Formula & Symmetry & Case & Method & Remark & Formation energy [eV] \\
\hline
HfAgZn14 & Amm2 & neutral Zn vacancy (next to 14 Zn), 32-atom cell, from the pure elements & optB88-vdW & doubtful: it includes the strain energy of another functional's geometry & -0.1 \\
SiS & - & neutral S_Si defect in a sheet, 48-atom supercell, Si-rich conditions & PBEsol & - & 3.3 \\
Ta2MoAlN2 & P4/nmm & neutral Ta vacancy (site 2 of 2), 48-atom cell, from the pure elements & PBEsol & doubtful & 0.0 \\
monoclinic InGa7Se4S4 & Pm & neutral Ga_i defect, vs. pure elements, 32 atoms/cell & r²SCAN+D3(BJ)-ATM & - & 2.2 \\
trigonal Ca9Bi3N2 & P-3m1 & neutral Vac_Ca defect (13-fold site), vs. pure elements, 28 atoms/cell & r2SCAN & - & 0.4 \\
Ca2Pt3PdGe4 & P-4m2 & neutral Ge vacancy (site 1 of 3), 30-atom cell, from the pure elements & r²SCAN+D3(BJ)+SOC & doubtful: it includes the strain energy of another functional's geometry & 1.5 \\
monoclinic In4AlP4Sb & Cm & neutral Vac_In defect (site 1 of 4), vs. pure elements, 30 atoms/cell & PBEsol & doubtful & 3.8 \\
cubic Fe3Ge & Pm-3n & neutral Vac_Fe defect, 32-atom supercell, Ge-rich conditions & PBEsol & - & 1.1 \\
orthorhombic Sc2HfPd3Ge3 & Amm2 & neutral Ge_Sc defect, vs. pure elements, 36 atoms/cell & r2SCAN & - & 3.6 \\
trigonal Ca6Pd2Ge & P31m & neutral Vac_Pd defect, vs. pure elements, 27 atoms/cell & HSE06 & doubtful: it includes the strain energy of another functional's geometry & 1.6 \\
cubic Nb3W5 & Im-3m & neutral Vac_W defect (next to 8 W), 32-atom supercell, Nb-rich conditions & MACE-MPA-0 (machine-learned potential) & - & 4.5 \\
Sr3SeF3 & R-3 & neutral Se interstitial, 28-atom cell, from the pure elements & r2SCAN & - & -5.1 \\
trigonal Y3NiSn5 & P31m & neutral Vac_Sn defect (10-fold site), vs. pure elements, 27 atoms/cell & GAM & doubtful: it includes the strain energy of another functional's geometry & 1.9 \\
tetragonal H4CuBO4Cl & P4/n & neutral Cl_Cu defect, vs. pure elements, 44 atoms/cell & PBEsol & - & 4.4 \\
monoclinic W7MoN8 & P2 & neutral Vac_W defect (site 3 of 4), vs. pure elements, 32 atoms/cell & PET-MAD-S 1.6 (machine-learned potential) & - & -2.6 \\
V3Cr5 & P4/mmm & neutral Cr vacancy (next to 8 V), 32-atom cell, Cr-rich & HSE06 & doubtful: it includes the strain energy of another functional's geometry & 2.1 \\